DFT results

formula, symmetry, theory, bulk modulus [GPa]
hafnium zirconium oxide HfZrO, P3m1, PBEsol, 182